4-atom Mg nucleus on a Ru(0001) substrate, without surface reaction
functional: RPBE
remark: the same calculation in r2SCAN+rVV10 missed its lab check
energy change on going from the flat-lying to the heaped or upright form: 1.27 eV